Within r²SCAN, a neutral fluorine vacancy defect (VF) in Na5Tb4Si4O16F (space group I-4) (in the fluorine-rich limit) is found to have an unrelaxed E_form of 6.77 eV and a change in net magnetisation with 4f moments omitted of 1 Bohr magnetons. A neutral Zn vacancy in NaZnZr2F11 (space group C2/m) (Zn-rich) was studied in r²SCAN, where its unrelaxed E_form equals 11.16 eV. A neutral sulfur vacancy defect (VS) in Ag3AsS4 (space group Pmn2_1) (Wyckoff 2a, (x, y, z) = (0, 0.81, 0.15), S-rich chemical potentials) was studied in r²SCAN, where its unrelaxed E_form equals 1.24 eV and its change in net magnetisation equals 0.0 Bohr magnetons. A neutral silver vacancy defect (VAg) in Y6Pd2Ag (space group Immm) (Wyckoff position 2d at (0.5, 0, 0.5), in the Ag-rich limit) was studied in r²SCAN, where its unrelaxed E_form equals 1.39 eV and its change in net magnetisation equals 0.0 Bohr magnetons.